Calculated properties

MS0 run on Rb2LiMoF6 [Fm-3m, no. 225], at the lattice parameters of K2LiMoF6 finished: magnetization M = 0.30 μB/atom